Simulation summary

- interstitial hydrogen in amorphous indium gallium zinc oxide (In:Ga:Zn = 2:1:2), mean over sites: r2SCAN meta-GGA (remark: a learned potential made the glass; not checked against measurements; some of its traps are shallow in r2SCAN, and may ionise in a larger cell) relative energy of OH beside two trapped electrons with respect to the hydride (q = -1) -0.45 eV
- interstitial hydrogen in amorphous indium gallium zinc oxide (In:Ga:Zn = 5:1:6), mean over sites: HSE06 hybrid DFT (remark: a learned potential made the glass; not checked against measurements; some of its traps are shallow in r2SCAN, and may ionise in a larger cell) relative energy of OH beside two trapped electrons with respect to the hydride (q = -1) -0.49 eV
- interstitial hydrogen in amorphous indium gallium oxide (In:Ga = 1:5), mean over sites: HSE06 (relaxed in HSE06) (remark: a learned potential made the glass; not checked against measurements; some of its traps are shallow in r2SCAN, and may ionise in a larger cell) relative energy of OH beside two trapped electrons with respect to the hydride (q = -1) -0.30 eV
- amorphous Ga2O3 containing an H_i defect, mean over sites: DD-PBE0 (remark: a learned potential made the glass; not checked against measurements; some of its traps are shallow in r2SCAN, and may ionise in a larger cell) relative energy of OH beside two trapped electrons with respect to the hydride (q = -1) -0.11 eV
- interstitial H in amorphous InGaZnO4, mean over sites: DD-PBE0 (remark: a learned potential made the glass; not checked against measurements; some of its traps are shallow in r2SCAN, and may ionise in a larger cell) relative energy of OH beside two trapped electrons with respect to the hydride (q = -1) -0.31 eV
- interstitial hydrogen in amorphous indium gallium zinc oxide (In:Ga:Zn = 4:2:3), mean over sites: DD-PBE0 (remark: a learned potential made the glass; not checked against measurements; some of its traps are shallow in r2SCAN, and may ionise in a larger cell) relative energy of OH beside two trapped electrons with respect to the hydride (q = -1) -0.43 eV
- interstitial hydrogen in amorphous gallium zinc oxide (Ga:Zn = 2:1), mean over sites: HISS (remark: a learned potential made the glass; not checked against measurements; some of its traps are shallow in r2SCAN, and may ionise in a larger cell) relative energy of OH beside two trapped electrons with respect to the hydride (q = -1) -0.04 eV